DFT results

InGaZnO4 (amorphous, quench rate = 3 K/ps), O atom (bonded to 2 Ga and 1 Zn; 2.77 Å from the defect) at an O vacancy holding one H (charge +1; as H on metal; the missing O was bonded to 3 In and 1 Zn; nearest metals Zn at 2.0 Å, In at 2.0 Å, In at 2.7 Å, In at 3.1 Å and Ga at 3.3 Å) by r2SCAN meta-GGA (remark: not checked against measurements; a learned potential made the glass; without the cell's charged background, about 0.2 eV higher per unit of positive charge; with the core hole its sign may differ) -> initial-state O 1s binding-energy shift (relative to its element's mean in the defect-free film) 0.09 eV, initial-state O 1s binding-energy shift (relative to the same atom without the defect) 0.07 eV
In-Ga-Zn oxide (amorphous, 1:1:2 metal atomic ratio), O atom (bonded to 1 In and 2 Ga; 3.34 Å from the defect) at an O vacancy holding one H (charge -1; as H on metal; the missing O was bonded to 1 In, 1 Ga and 2 Zn; nearest metals Zn at 1.9 Å, Zn at 1.9 Å, In at 2.5 Å, Ga at 2.9 Å and In at 3.4 Å) by r2SCAN meta-GGA (remark: not checked against measurements; a learned potential made the glass; it may ionize in a larger cell; metals trap two of the electrons, and in HSE06 such forms are almost never as stable as charge +1; includes a lasting rearrangement of the glass; without the cell's charged background, about 0.2 eV higher per unit of positive charge; with the core hole its sign may differ) -> initial-state O 1s binding-energy shift (relative to its element's mean in the defect-free film) -0.06 eV, initial-state O 1s binding-energy shift (relative to the same atom without the defect) 0.35 eV
In-Ga-Zn oxide (amorphous, 3:1:1 metal atomic ratio), O atom (bonded to 1 In, 1 Ga and 1 Zn; 3.16 Å from the defect) at an O vacancy holding two H (charge +2; as one H on metal and a hydroxyl; the missing O was bonded to 1 In and 3 Zn; nearest metals In at 2.0 Å, Zn at 2.1 Å, Zn at 2.3 Å, Zn at 2.8 Å and Zn at 3.1 Å) by r2SCAN meta-GGA (remark: not checked against measurements; a learned potential made the glass; without the cell's charged background, about 0.2 eV higher per unit of positive charge; with the core hole its sign may differ) -> initial-state O 1s binding-energy shift (relative to its element's mean in the defect-free film) -0.46 eV, initial-state O 1s binding-energy shift (relative to the same atom without the defect) 0.10 eV